Calculations on layered perovskite Sr2RuO4 (space group I4/mmm) with SCAN yield a density of states within about 0.2 eV of the Fermi level of 0.490 states/eV per atom. Calculations on Mo4S6TeSe (space group P1) with rev-vdW-DF2 yield a theoretical smallest direct gap of 1.360 eV. With DFT (r2SCAN), we obtain for Zr4CuZnGa2 (space group R-3m) a volume of 18.3 Å³ per atom. With DFT-PBEsol, we obtain for SrMoW5S8 (space group P1) (at 10 GPa) a volume of 16.7 Å³ per atom.